Crystal; Symmetry; System; Functional; ΔE relative to the I422 ordered structure (100% unlike pairs) [meV atom⁻¹]
tetragonal ordered Cs0.5K0.5TlSe2; I422, No. 97; I422 atomic arrangement with 33% mixed pairs; DFT (r2SCAN); -5.362